orthorhombic ordered Ga0.125Al0.875N (Fmm2, orthorhombic), neutral aluminum vacancy (VAl) (site 3 of 4), 48-atom simulation cell
functional: GGA-PBEsol
remark: doubtful: the moment doesn't fit the electron count, so bands are partly filled on this k-mesh
computed widest DOS gap near the Fermi level EF: 3.013 eV
computed HOMO-LUMO energy gap ΔEHL: 0.000 eV

monoclinic Cu2CdGeS3Te (Cm, monoclinic)
functional: HSE
computed widest DOS gap near the Fermi level EF: 1.210 eV
computed HOMO-LUMO energy gap ΔEHL: 1.210 eV

monoclinic Rb2LaBiSe4 (P2/m, monoclinic), germanium replacing bismuth (GeBi), 1-in-4 replacement
functional: HSE
computed widest DOS gap near the Fermi level EF: 1.387 eV
computed HOMO-LUMO energy gap ΔEHL: 0.480 eV
total magnetic moment per cell: 1 μ_B
largest local magnetic moment (spin contribution): 0.166 μ_B

ScInAl2N4 (Pmm2), Cd substituting for Al (site 1 of 2), 1 in 8
functional: MVS
computed widest DOS gap near the Fermi level EF: 1.500 eV
computed HOMO-LUMO energy gap ΔEHL: 0.000 eV

stannite Cu2CdSnSe4 (I-42m)
functional: PBEsol+SOC
computed widest DOS gap near the Fermi level EF: 0.378 eV
computed HOMO-LUMO energy gap ΔEHL: 0.000 eV
experiment: band gap = 0.9 eV (stannite, 298 K)

trigonal SrBi2O6 (P-31m, trigonal), titanium replacing bismuth (TiBi), 1-in-6 replacement
functional: r2SCAN+D3(BJ)-ATM
computed widest DOS gap near the Fermi level EF: 1.663 eV
computed HOMO-LUMO energy gap ΔEHL: 0.000 eV
experiment: undoped SrBi2O6 (P-31m): optical gap = 1.93 eV (diffuse reflectance)

rhombohedral In5GaAlP7 (R3m, rhombohedral), neutral phosphorus vacancy (VP) (site 7 of 7), 42-atom simulation cell
functional: r2SCAN+D3(BJ)-ATM
remark: doubtful: the moment doesn't fit the electron count, so bands are partly filled on this k-mesh
computed widest DOS gap near the Fermi level EF: 0.407 eV
computed HOMO-LUMO energy gap ΔEHL: 0.000 eV

orthorhombic FrTe (Pbam, orthorhombic), selenium replacing tellurium (SeTe), 1-in-16 replacement
functional: HSE
computed widest DOS gap near the Fermi level EF: 1.838 eV
computed HOMO-LUMO energy gap ΔEHL: 1.838 eV

monoclinic MgMnBi2S4Br2 (C2/m, monoclinic)
functional: HSE
remark: not the ground state
computed widest DOS gap near the Fermi level EF: 2.348 eV
computed HOMO-LUMO energy gap ΔEHL: 2.348 eV
largest local magnetic moment (spin contribution): 4.550 μ_B

Cs2KZrOF5 (I4mm)
functional: r²SCAN
computed widest DOS gap near the Fermi level EF: 5.605 eV
computed HOMO-LUMO energy gap ΔEHL: 5.605 eV

cubic Ca6GeO8 (Fm-3m, cubic), neutral lithium at an interstitial site (Li_i), 30-atom simulation cell
functional: HSE
computed widest DOS gap near the Fermi level EF: 2.375 eV
computed HOMO-LUMO energy gap ΔEHL: 0.790 eV
total magnetic moment per cell: 1 μ_B
largest local magnetic moment (spin contribution): 0.184 μ_B

trigonal CsMnCrF6 (P312, trigonal), neutral chromium self-interstitial (Cr_i), 27-atom simulation cell
functional: GGA-PBEsol
computed widest DOS gap near the Fermi level EF: 0.694 eV
computed HOMO-LUMO energy gap ΔEHL: 0.694 eV

FeSi2 (Cmce)
functional: GW (G0W0@PBEsol)
computed widest DOS gap near the Fermi level EF: 1.011 eV
computed HOMO-LUMO energy gap ΔEHL: 1.011 eV
experiment: band gap = 0.86 eV (β, quasidirect)

monoclinic ZnSnGe2O7 (C2, monoclinic), antimony replacing tin (SbSn), 1-in-4 replacement
functional: HSE
computed widest DOS gap near the Fermi level EF: 3.605 eV
computed HOMO-LUMO energy gap ΔEHL: 0.000 eV

orthorhombic CuC2N3 (Cmcm, orthorhombic), iridium replacing copper (IrCu), 1-in-6 replacement
functional: HSE06+D3(BJ)
remark: doubtful
computed widest DOS gap near the Fermi level EF: 1.052 eV

rhombohedral Ca2SCl2 (R-3m, rhombohedral), selenium replacing sulfur (SeS), 1-in-7 replacement
functional: HSE06+D3(BJ)
computed widest DOS gap near the Fermi level EF: 4.775 eV
computed HOMO-LUMO energy gap ΔEHL: 4.775 eV

monoclinic AlB3P3As (Pm, monoclinic), silicon replacing arsenic (SiAs), 1-in-8 replacement
functional: HSE
computed widest DOS gap near the Fermi level EF: 0.708 eV
computed HOMO-LUMO energy gap ΔEHL: 0.000 eV

orthorhombic CuBiHfS4 (Imma, orthorhombic), neutral hafnium vacancy (VHf), 28-atom simulation cell
functional: HSE
remark: doubtful: the moment doesn't fit the electron count, so bands are partly filled on this k-mesh
computed widest DOS gap near the Fermi level EF: 0.929 eV
computed HOMO-LUMO energy gap ΔEHL: 0.000 eV
total magnetic moment per cell: 3 μ_B
largest local magnetic moment (spin contribution): 0.223 μ_B

tetragonal Ti4Pt3NiGe4 (P-4m2, tetragonal)
functional: HSE
computed widest DOS gap near the Fermi level EF: 1.062 eV
computed HOMO-LUMO energy gap ΔEHL: 1.062 eV

CaIn2As2O7 (R32), S substituting for O (2-fold site), 3.57% S
functional: HSE12
computed widest DOS gap near the Fermi level EF: 3.945 eV
computed HOMO-LUMO energy gap ΔEHL: 3.945 eV

monoclinic ZnAl4O7 (C2/c, monoclinic)
functional: r2SCANh
computed widest DOS gap near the Fermi level EF: 5.628 eV
computed HOMO-LUMO energy gap ΔEHL: 5.628 eV

Dion–Jacobson CsBiNb2O7, nitrogen replacing oxygen (NO) (site 4 of 4), 1-in-28 replacement
functional: HSE
remark: doubtful
computed widest DOS gap near the Fermi level EF: 1.922 eV

orthorhombic Sc4InAlN6 (Pmm2, orthorhombic)
functional: mTASK
computed widest DOS gap near the Fermi level EF: 1.582 eV
computed HOMO-LUMO energy gap ΔEHL: 1.582 eV

hexagonal GeSb4Te7 (P-3m1, trigonal), iridium replacing antimony (IrSb) (site 2 of 2), 1-in-12 replacement
functional: r2SCAN50
computed widest DOS gap near the Fermi level EF: 1.809 eV
computed HOMO-LUMO energy gap ΔEHL: 1.809 eV
experiment: GeSb4Te7 (amorphous): optical gap = 0.5 eV (film, optical transmission)

orthorhombic RbH2OF (Pnma, orthorhombic), bromine replacing fluorine (BrF), 1-in-8 replacement
functional: DD-RSH-CAM
computed widest DOS gap near the Fermi level EF: 9.423 eV
computed HOMO-LUMO energy gap ΔEHL: 9.423 eV

monoclinic CaOF (C2/m, monoclinic)
functional: HSE
computed widest DOS gap near the Fermi level EF: 5.835 eV
computed HOMO-LUMO energy gap ΔEHL: 5.835 eV

monoclinic ordered Y3Sc0.5Al0.5N4 (P2/m, monoclinic), neutral yttrium vacancy (VY) (site 1 of 4), 32-atom simulation cell
functional: DSH
computed widest DOS gap near the Fermi level EF: 0.571 eV
computed HOMO-LUMO energy gap ΔEHL: 0.000 eV
largest local magnetic moment (spin contribution): 0.557 μ_B

low-cristobalite AlPO4 (C2221, orthorhombic), lead replacing aluminum (PbAl), 1-in-4 replacement
functional: HSE06@PBE
computed widest DOS gap near the Fermi level EF: 4.521 eV
computed HOMO-LUMO energy gap ΔEHL: 1.374 eV
total magnetic moment per cell: 1 μ_B
largest local magnetic moment (spin contribution): 0.188 μ_B
experiment: undoped AlPO4 (phase not stated): optical gap = 8.1 eV

rhombohedral Sr4IrO6 (R-3c, rhombohedral), tellurium replacing iridium (TeIr), 1-in-4 replacement
functional: BEEF-vdW
computed widest DOS gap near the Fermi level EF: 1.343 eV
computed HOMO-LUMO energy gap ΔEHL: 0.000 eV

trigonal ordered In0.25Al0.75P0.5As0.5 (P3m1, trigonal), tellurium replacing phosphorus (TeP) (next to 1 Al and 3 In), 1-in-18 replacement
functional: r2SCAN+rVV10
computed widest DOS gap near the Fermi level EF: 1.849 eV
computed HOMO-LUMO energy gap ΔEHL: 0.000 eV

monoclinic ordered Cd0.4Zn0.6Se (Cm, monoclinic)
functional: HSEsol
computed widest DOS gap near the Fermi level EF: 1.726 eV
computed HOMO-LUMO energy gap ΔEHL: 1.726 eV

Mg2Ag4Ga2OF13 (P1), close pair
functional: r²SCAN
computed widest DOS gap near the Fermi level EF: 1.412 eV
computed HOMO-LUMO energy gap ΔEHL: 0.212 eV